crystal & space group & case & method & remark & result \\
\hline
CaTaNbO4 & Pma2, #28 & temperature: 300 & DFT-HSE06 & - & κ_ph at 300 K along the most thermally conductive direction, from the BTE at the HSE06 level 34.72 W/(m K); HSE06-BTE average κ_lat at 300 K with no isotope scattering 25.62 W/(m K); relative weight of the four-phonon channel in the scattering of phonons that carry heat, from HSE06-based Boltzmann transport at 300 K 3.1 %; thermal-conductivity-weighted median phonon mean free path at 300 K from HSE06 BTE calculations 82.1 nm; phonon thermal conductivity along a at 300 K from the BTE with HSE06 force constants 32.40 W/(m K); κ_L along b at 300 K (BTE, HSE06) 8.12 W/(m K) \\
BaAu2SnTe4 & P-421c & - & DFT-HSE06 & - & κ_ph at 300 K along the most thermally conductive direction, from the BTE at the HSE06 level 0.33 W/(m K) \\
AgFeGe2O6 & C2/c, #15 & temperature: 300 & DFT-HSE06 & without scattering by spins & κ_ph at 300 K along the most thermally conductive direction, from the BTE at the HSE06 level 2.51 W/(m K); HSE06-BTE average κ_lat at 300 K with no isotope scattering 2.19 W/(m K); phonon thermal conductivity along a at 300 K from the BTE with HSE06 force constants 1.99 W/(m K); κ_L along b at 300 K (BTE, HSE06) 2.05 W/(m K); BTE-predicted c-direction phonon thermal conductivity κ_ph at 300 K in HSE06 2.44 W/(m K) \\
Be2B2O5 & Imm2 & temperature: 300 & DFT-HSE06 & - & κ_ph at 300 K along the most thermally conductive direction, from the BTE at the HSE06 level 159.20 W/(m K); HSE06-BTE average κ_lat at 300 K with no isotope scattering 91.30 W/(m K); relative weight of the four-phonon channel in the scattering of phonons that carry heat, from HSE06-based Boltzmann transport at 300 K 3.1 %; thermal-conductivity-weighted median phonon mean free path at 300 K from HSE06 BTE calculations 78.2 nm; phonon thermal conductivity along a at 300 K from the BTE with HSE06 force constants 159.20 W/(m K); κ_L along b at 300 K (BTE, HSE06) 50.39 W/(m K) \\
NaScS2 & R-3m, #166 & temperature: 300 & DFT-HSE06 & - & κ_ph at 300 K along the most thermally conductive direction, from the BTE at the HSE06 level 7.59 W/(m K); HSE06-BTE average κ_lat at 300 K with no isotope scattering 6.04 W/(m K); relative weight of the four-phonon channel in the scattering of phonons that carry heat, from HSE06-based Boltzmann transport at 300 K 15.4 %; thermal-conductivity-weighted median phonon mean free path at 300 K from HSE06 BTE calculations 12.5 nm; phonon thermal conductivity along a at 300 K from the BTE with HSE06 force constants 7.59 W/(m K); κ_L along b at 300 K (BTE, HSE06) 7.59 W/(m K) \\
BeCP2 & I-42d, #122 & temperature: 300 & DFT-HSE06 & - & κ_ph at 300 K along the most thermally conductive direction, from the BTE at the HSE06 level 187.09 W/(m K); HSE06-BTE average κ_lat at 300 K with no isotope scattering 180.47 W/(m K); relative weight of the four-phonon channel in the scattering of phonons that carry heat, from HSE06-based Boltzmann transport at 300 K 3.0 %; thermal-conductivity-weighted median phonon mean free path at 300 K from HSE06 BTE calculations 404.4 nm; phonon thermal conductivity along a at 300 K from the BTE with HSE06 force constants 176.76 W/(m K); κ_L along b at 300 K (BTE, HSE06) 176.76 W/(m K) \\
Zr2Co2SnTe & P-4m2 & temperature: 300 & DFT-HSE06 & - & κ_ph at 300 K along the most thermally conductive direction, from the BTE at the HSE06 level 22.08 W/(m K); HSE06-BTE average κ_lat at 300 K with no isotope scattering 23.51 W/(m K); relative weight of the four-phonon channel in the scattering of phonons that carry heat, from HSE06-based Boltzmann transport at 300 K 4.4 %; thermal-conductivity-weighted median phonon mean free path at 300 K from HSE06 BTE calculations 39.7 nm; phonon thermal conductivity along a at 300 K from the BTE with HSE06 force constants 21.61 W/(m K); κ_L along b at 300 K (BTE, HSE06) 21.61 W/(m K) \\
Na6Ni3Si34 & R-3m & temperature: 300 & DFT-HSE06 & without scattering by electrons; metallic, and in good metals electrons carry most of the heat; the lattice part leaves out scattering by electrons, so may be too high & κ_ph at 300 K along the most thermally conductive direction, from the BTE at the HSE06 level 6.04 W/(m K); HSE06-BTE average κ_lat at 300 K with no isotope scattering 6.05 W/(m K); phonon thermal conductivity along a at 300 K from the BTE with HSE06 force constants 6.04 W/(m K); κ_L along b at 300 K (BTE, HSE06) 6.04 W/(m K); BTE-predicted c-direction phonon thermal conductivity κ_ph at 300 K in HSE06 5.89 W/(m K) \\
Ag2BeSiO4 & P1, #1 & temperature: 300 & DFT-HSE06 & - & κ_ph at 300 K along the most thermally conductive direction, from the BTE at the HSE06 level 2.35 W/(m K); HSE06-BTE average κ_lat at 300 K with no isotope scattering 2.19 W/(m K); relative weight of the four-phonon channel in the scattering of phonons that carry heat, from HSE06-based Boltzmann transport at 300 K 19.0 %; thermal-conductivity-weighted median phonon mean free path at 300 K from HSE06 BTE calculations 22.4 nm; phonon thermal conductivity along a at 300 K from the BTE with HSE06 force constants 2.35 W/(m K); κ_L along b at 300 K (BTE, HSE06) 2.17 W/(m K) \\
AcOF & F-43m, #216 & temperature: 300 & DFT-HSE06 & - & κ_ph at 300 K along the most thermally conductive direction, from the BTE at the HSE06 level 9.97 W/(m K); HSE06-BTE average κ_lat at 300 K with no isotope scattering 9.97 W/(m K); relative weight of the four-phonon channel in the scattering of phonons that carry heat, from HSE06-based Boltzmann transport at 300 K 6.2 %; thermal-conductivity-weighted median phonon mean free path at 300 K from HSE06 BTE calculations 41.8 nm; phonon thermal conductivity along a at 300 K from the BTE with HSE06 force constants 9.97 W/(m K); κ_L along b at 300 K (BTE, HSE06) 9.97 W/(m K) \\
Pd2Al2O7 & C2/m, #12 & temperature: 300 & DFT-HSE06 & - & κ_ph at 300 K along the most thermally conductive direction, from the BTE at the HSE06 level 79.41 W/(m K); HSE06-BTE average κ_lat at 300 K with no isotope scattering 38.79 W/(m K); relative weight of the four-phonon channel in the scattering of phonons that carry heat, from HSE06-based Boltzmann transport at 300 K 3.4 %; thermal-conductivity-weighted median phonon mean free path at 300 K from HSE06 BTE calculations 88.5 nm; phonon thermal conductivity along a at 300 K from the BTE with HSE06 force constants 7.52 W/(m K); κ_L along b at 300 K (BTE, HSE06) 79.41 W/(m K) \\
delafossite CuGaO2 & - & temperature: 300 & DFT-HSE06 & - & κ_ph at 300 K along the most thermally conductive direction, from the BTE at the HSE06 level 44.38 W/(m K); HSE06-BTE average κ_lat at 300 K with no isotope scattering 31.46 W/(m K); relative weight of the four-phonon channel in the scattering of phonons that carry heat, from HSE06-based Boltzmann transport at 300 K 9.1 %; thermal-conductivity-weighted median phonon mean free path at 300 K from HSE06 BTE calculations 140.9 nm; phonon thermal conductivity along a at 300 K from the BTE with HSE06 force constants 24.20 W/(m K); κ_L along b at 300 K (BTE, HSE06) 24.20 W/(m K) \\